Simulation summary

hexagonal Rh3Cu (space group P-6m2), (11-20) facet, 8.0 Å slab; PBEsol; electron work function: 4.61 eV
WPd3, film with its surfaces parallel to the (100) planes, thickness ≈ 9 Å, indexed as {0001} in the underlying hexagonal cell, Pt substituted for the outermost Pd; PBEsol; electron work function: 5.40 eV
MgSc3In2, film with its surfaces parallel to the (10-10) planes, slab thickness ca. 9 Å, Miller indices {211} referred to the underlying cubic lattice; LDA; electron work function: 3.33 eV
Sr2PtZn (space group P21/m), (010) surface, 8.8 Å film; HSE06; electron work function: 2.76 eV
rhombohedral CaYSeS (space group R3m), (11-20) facet, 4.0 Å slab; HISS; electron work function: 2.59 eV
tetragonal Pd4Cu (space group I4/mmm), (1 1 0) facet, 3.9 Å slab; r2SCAN+D3(BJ); electron work function: 5.03 eV
monoclinic Pt2Pd5 (space group C2/m), (0 0 1) facet, 6.1 Å slab; r2SCAN; electron work function: 4.78 eV
orthorhombic V5Ni (space group Cmmm), (0 1 0) facet, 12.0 Å slab; r2SCAN; electron work function: 4.71 eV
PdNi4, film with its surfaces parallel to the (110) planes, slab thickness ca. 9 Å, Miller indices {100} in the underlying cubic lattice, Au substitution at the outermost Pd positions; PBEsol; electron work function: 5.14 eV
Ti3TaW4 (space group Cmm2), (100) surface, 4.7 Å film; r2SCAN; electron work function: 3.65 eV
IrNi2 (space group I4/mmm), (001) surface, 15.4 Å film; r2SCAN; electron work function: 4.83 eV
ordered Sr1.5Ca0.5Zn, film with its surfaces parallel to the (110) planes, thickness of about 8 Å, with substitution of the outermost Ca by Y; r2SCAN; electron work function: 2.76 eV